WN (space group P6₃/mmc, #194), [1-100] axis strained uniaxially by +2.25%; DFT (PBE); DOS near EF (about ±0.2 eV): 0.323 states/eV per atom; total energy per atom referenced to zero strain: 8.126 meV/atom; stress along the uniaxial loading direction (positive for tension): 11.62 GPa
Nb₂ScKO₆ (space group Amm2, #38); DFT (r2SCAN); DOS near EF (about ±0.2 eV): 0.326 states/eV per atom
ordered FeP₀.₅As₀.₅ (space group P-6m2, #187); DFT (PBE); DOS near EF (about ±0.2 eV): 1.010 states/eV per atom; average band velocity magnitude at EF: 2.695 10⁵ m/s
InCuAgNi₃ (space group P3m1, #156); DFT (PBE); DOS near EF (about ±0.2 eV): 0.533 states/eV per atom
Nb; DFT (PBE); DOS near EF (about ±0.2 eV): 1.554 states/eV per atom; average band velocity magnitude at EF: 5.496 10⁵ m/s
InSn (space group P63/mmc); DFT (PBEsol); DOS near EF (about ±0.2 eV): 0.525 states/eV per atom
RuCrN2 (space group P3m1); DFT (LDA); DOS near EF (about ±0.2 eV): 0.532 states/eV per atom; spin polarization P close to the Fermi level: -27.60 %; maximum spin magnetic moment on a single atom: 1.561 μ_B
MgSr₄Li (space group I422, #97); DFT (PBEsol); DOS near EF (about ±0.2 eV): 1.123 states/eV per atom
Eu2CrMnSb4 (space group Imm2), on the lattice of Eu2CrMnBi4; DFT (PBE) (remark: doubtful); DOS near EF (about ±0.2 eV): 1.087 states/eV per atom; spin polarization P close to the Fermi level: 86.25 %
Ba2CrNiO6 (space group P4/mmm); DFT (PBEsol); DOS near EF (about ±0.2 eV): 0.626 states/eV per atom; spin polarization P close to the Fermi level: -18.65 %; maximum spin magnetic moment on a single atom: 0.829 μ_B
PbSi₃C₃Sn (space group P3m1, #156), (0001) plane strained biaxially by -1.6%; DFT (r2SCAN) (remark: doubtful: the k-mesh, or the interpolation on it, may be too coarse); DOS near EF (about ±0.2 eV): 0.164 states/eV per atom
PdTa2S5Se, sheet, +2% uniaxial strain along a shortest lattice vector; DFT (PBEsol); DOS near EF (about ±0.2 eV): 0.164 states/eV per atom; total energy per atom referenced to zero strain: 4.162 meV/atom; uniaxial stress (tension positive): 1.980 N/m
CoAlTeSe (space group P3m1, #156); DFT (PBEsol); DOS near EF (about ±0.2 eV): 0.660 states/eV per atom; average band velocity magnitude at EF: 4.245 10⁵ m/s
ordered Si₂.₅Ge₀.₅C₂ (space group I-4m2, #119), [001] axis strained uniaxially by +0.5%; SCAN; DOS near EF (about ±0.2 eV): 0.142 states/eV per atom
Nb₂TaVN₄ (space group P3m1, #156); LAK; DOS near EF (about ±0.2 eV): 0.063 states/eV per atom
PbMgCa₂Ge₂ (space group P-4m2, #115), (110) plane strained biaxially by +2.4%; DFT (r2SCAN) (remark: doubtful); DOS near EF (about ±0.2 eV): 0.157 states/eV per atom